RPBE on r²SCAN geometries run on an extra Ta atom in amorphous TiB2, relaxed from the largest voids, mean over sites (remark: the same calculation in r2SCAN missed its lab check; a learned potential made the glass; the glass settled further at some sites; single hops understate the barrier to diffusion) finished: minimum migration energy for one hop = 3.29 eV, solution energy at the saddle point of the lowest-barrier hop, relative to bulk Ta = 2.21 eV
DFT (PBEsol) run on bare (0001)-oriented Ru, band of the C-O stretch of O bonded to C and Ru (the lower in wavenumber of 2 such; one mode per cell) at the reacting site before the step W(CO)5* → W(CO)4* + CO* (earlier: W(CO)6 dissociates at its bond to CO), 1.0 nm² cell finished: mean length of the bonds involved in the stretch = 1.241 Å
DD-r²SCAN run on monoclinic zirconium oxide [P2_1/c], C(O), on the O site with 3 Zr neighbours at a mean 2.09 Å, net spin 1 μB at charge +5 and 0 μB at charge +4, in a metastable form at charge +5 (remark: it has rearranged away from the named sites; one charge is never the lowest (negative U); one vibration describes it poorly; such barriers missed their lab check, and real ones can be far lower) finished: Marcus barrier for electron capture in charge state +5 = 0.69 eV
HSE06-D3(BJ)//r²SCAN+rVV10 run on bare hex-La2O3(0001), etch step *La + *OH + HBr(g) → *La-Br + H2O(g) (HBr turning OH into H2O; once the site has reacted with 1 HBr), 1.20 nm² cell (remark: not checked against measurements) finished: energy of reaction for infinitely separated reactants and products = -0.85 eV
binary-encounter-Bethe (BEB) theory on G0W0 levels//ωB97X-D3(BJ) run on gaseous Nb(NEt2)3, name: tris(diethylamido)niobium (remark: not checked against measurements) finished: total electron impact ionisation cross-section at 50 eV = 49.8 Å², total electron impact ionisation cross-section at 70 eV = 52.0 Å², total electron impact ionisation cross-section at 100 eV = 50.1 Å², total electron impact ionisation cross-section at 200 eV = 39.2 Å², total electron impact ionisation cross-section at 500 eV = 22.7 Å², total electron impact ionisation cross-section at 1000 eV = 13.7 Å²
PBEsol ΔSCF on r²SCAN geometries run on magnesia [Fm-3m], B(Mg)–Sc(Mg) complex, charge 0, atom: B with 2 O at 1.47 to 1.50 Å and 2 Mg at 2.51 to 2.53 Å, part of the defect (remark: such values missed their lab check, which had only other elements) finished: B 1s core-level shift with respect to B_Mg in the +1 charge state = -3.26 eV
harmonic transition-state theory on optB88-vdW//rev-vdW-DF2 run on decomposition of adsorbed SiF(CH3)3 to adsorbed SiF(CH3)2 and adsorbed CH3 on the W(110) surface (remark: the same calculation in rev-vdW-DF2 missed its lab check on barriers; a lower path, on which other bonds change too, may exist; only an estimate, as no saddle converged) finished: base-10 logarithm of the forward reaction rate constant in s⁻¹ at 200 °C = -2.3, base-10 logarithm of the forward reaction rate constant in s⁻¹ at 300 °C = 0.1, base-10 logarithm of the forward reaction rate constant in s⁻¹ at 400 °C = 1.8, log10 of the reverse rate constant in s⁻¹ at 300 °C, per site at unit coverages = -6.1, log10 γ at 300 °C, γ = reaction probability per gas-surface collision = -10.6
r²SCAN on r²SCAN+rVV10 geometries run on adsorbate-free Cu (111) facet, Si atom (in SiH; bonded to H, and to 4 Cu of the surface) of the adsorbed product of the step SiH2* → SiH* + H* (earlier: SiH4 dissociates at its bond to H, then the fragment gives H to the face), coverage 1.14 per nm² (remark: the product may have lower forms) finished: net Bader charge of the silicon atom in the ground state = 0.92 e, Bader charge of Si with the core hole (hole charge included) = -0.03 e, increase in the adsorbate's Bader electron population with the core hole (an overestimate of the charge transfer) = 1.60
r²SCAN on HSE06 geometries run on β-gallia, Cl(O)–Li(Ga) complex, charge +1, spin 1, on the Ga site with 4 O at a mean 1.84 Å and the O site with 3 Ga at a mean 1.91 Å, about Cs symmetry, nucleus: Ga with 4 O at 1.81 to 1.86 Å, 3.26 Å from the atom with the most spin finished: ⁶⁹Ga quadrupole coupling constant = -22.7 MHz, N↑ − N↓ in the atom's Voronoi cell = -0.004 electrons
transition-state theory on ωB97M-V//PBE0-D3(BJ) with Lindemann falloff run on gas-phase reaction CH3CH2NH2 → C2H4 + NH3 (remark: this method missed its lab check on main-group rates) finished: log10(k/s⁻¹) at 300 °C and 100 Pa N2 = -12.4
DD-r²SCAN run on monoclinic HfO2 [P21/c], Sr on Hf's site next to interstitial Li, net spin 1 μB at charge 0 and 0 μB at charge -1, in a metastable form at charge -1 (remark: one charge is never the lowest (negative U)) finished: acceptor level (0/-) above Ev = 1.43 eV, acceptor level (0/-) below Ec = 5.15 eV
HSE06 ΔSCF on r²SCAN+rVV10 geometries run on hydroxylated wz-ZnO(0001) (5.6 μ-OH nm⁻²), surface Zn atom (bonded to 4 O; 1.3 Å below the adsorbate-free surface's top heavy atom) beside the adsorbed product of the step OH* + HCOOH → O2CH* + H2O, coverage 0.92 per nm² (remark: the slab has an unscreened polarization field; the slab's own field lowers the top's lines by roughly 0.2 eV against the substrate's; its calibration, in a metal, may not carry over; the product may have lower forms) finished: BE(Zn 2p3/2) relative to E_vac of the surface prior to adsorption (single-line experimental calibration) = 1024.83 eV
HSE06+D3(BJ)//r²SCAN+rVV10 run on W_6 on clean monoclinic WO3(001), lowest form found, unreacted with the surface (remark: the same calculation in r2SCAN+rVV10 missed its lab check; rests on an intact structure that is metastable against reacting with the surface) finished: per-atom atomisation energy of the adsorbed cluster into gas-phase atoms, leaving the clean slab = 5.73 eV
r2SCAN meta-GGA run on amorphous In-Ga oxide (In:Ga = 1:5), O atom (bonded to 4 Ga; 2.93 Å from the defect) at interstitial H (charge -1; as H on metal; nearest metals Ga at 1.5 Å, In at 2.2 Å, Ga at 2.7 Å, Ga at 3.1 Å and Ga at 3.2 Å) (remark: such values missed their lab check; a learned potential made the glass; usually not the lowest form at this charge) finished: oxygen-17 quadrupolar coupling C_Q = -2.30 MHz, quadrupolar asymmetry = 0.55
RPBE run on Mo occupying W sites at the (211) twin boundary of C11b WSi2, one solute atom per 0.85 nm² (remark: not checked against measurements) finished: Rice-Wang embrittlement energy per solute atom, signed negative for embrittlers and positive for cohesion enhancers, solute at its lowest-energy site on either fracture surface = -0.12 eV
RPBE run on hafnium disilicide [Cmcm], N(i)–v(Si) complex, vacancy on the 4c Si site whose nearest neighbor is Si at 2.39 Å (remark: not checked against measurements) finished: relative formation energy of N (most stable site = 0) under extreme Hf-rich conditions, at which a native defect forms at no energy cost = 0.00 eV, relative formation energy of N (most stable site = 0) under extreme Si-rich conditions, at which a native defect forms at no energy cost = 1.28 eV, formation energy relative to the most stable N site, at the midpoint of the chemical potential range = 0.00 eV
rev-vdW-DF2//r²SCAN+rVV10 run on otherwise clean 2×1 surface of fully strained Si0.5Ge0.5(001) on Si, in-plane strain −2.0%, reaction PHC(CH3)3* → PC(CH3)3* + H* (decomposition of an adsorbed fragment; the group's H moves to a surface Ge atom that is three or more bonds from its site, and its P atom bonds to a surface Si atom that is two bonds from its site) at the two atoms of one dimer (Si-PHC(CH3)3 and Si-H), 2.36 nm² cell (remark: not checked against measurements; one random arrangement of the alloy) finished: reaction energy = -0.08 eV, ΔEr (product at best site found) = -0.32 eV
HISS run on O vacancy near the interface of SiO2 on the polar faces of Al0.25Ga0.75N, 1.4 Å into the amorphous SiO2 from interface 1, the metal face, (0001), of Al0.25Ga0.75N against SiO2, at a site bonded to 1 Ga + 2 Si (remark: one site in one model; a metastable level in HSE06; includes a wider rearrangement of the stack; the same calculation in HSE06 missed its lab check) finished: E(-1/-2) − EV, with EV of Al0.25Ga0.75N = 3.51 eV
PBEsol on HSE06 geometries run on hafnium orthosilicate [I4_1/amd], B(Si)–H(i) complex, charge -1, spin 1/2, about C1 symmetry, nucleus: Hf with 8 O at 2.10 to 2.35 Å, 3.41 Å from the atom with the most spin (remark: this charge is never the stable one) finished: N↑ − N↓ in the atom's Voronoi cell = 0.022 electrons
ωB97M-V/SMD//B3LYP-D4 run on hydrolytic cleavage of the silicon–germanium bond of the SiGe model compound SiH2(GeH3)-GeH3 by H2O in an aqueous medium, 1 further explicit water, in pure water, direct path with no adduct (remark: this method missed its lab check; ωB97M-V's barriers for Ge and SiGe are far above those from measured etch rates) finished: Gibbs energy of activation at 25 °C taken as the largest increase from the reactants or any preceding minimum = 142.5 kJ mol⁻¹, base-10 logarithm of the per-bond Eyring rate (s⁻¹) in neat water at 25 °C = -12.2
TASK on r²SCAN geometries run on InGaZnO4 (R3m) with V on 11.1% of the Ga sites (1.4×10²¹ cm⁻³), crystal with Ga and Zn in separate layers, periodic array of neutral dopants, at the undoped r2SCAN lattice, site symmetry m, no spin-orbit coupling (remark: not checked against measurements; another form is close in energy, and other methods may prefer it) finished: mean position of the second-lowest minority-spin-channel V-d state in the conduction band with respect to the valence-band top = 5.92 eV, bottom of the second-lowest minority-spin V d level in the conduction band above the valence band edge = 5.80 eV, top of the second-lowest minority-spin V d state within the conduction band, measured from the VBM = 6.07 eV, filling of the second-lowest minority-spin V d level in the conduction band = 0.0 %, V character of the second-lowest minority-spin V-d level in the CB = 62 %
r²SCAN+rVV10 run on wurtzite AlN with Li on 8.33% of the cation sites and P on 8.33% of the cation sites, stress-free, one quasi-random Al40Li4P4N48 cell, lowest unconstrained path found for polarization reversal in 48 formula units (remark: not checked against measurements) finished: ferroelectric switching barrier = 64.4 meV per formula unit
ωB97X-D3(BJ) run on gas-phase abstraction from Ga(CH3)3 by atomic oxygen to form Ga(CH2)(CH3)2 and OH finished: change in entropy from reactants to products at 298 K and 1 bar = 29.7 J/(mol K), ΔZPVE from reactants to products = -11.0 kJ mol⁻¹
r²SCAN+rVV10//rev-vdW-DF2 run on decomposition of surface-bound (CH3)3CNH2 to surface-bound CH3C(CH2)(CH3)NH2 and H on Mo(110) with 10.7 coadsorbed CO per nm², 1.12 nm² cell (remark: the same calculation in rev-vdW-DF2 missed its lab check on clean surfaces' barriers; any barrier to entering the layer is left out) finished: apparent activation barrier, referenced to the gas-phase reactant = -0.13 eV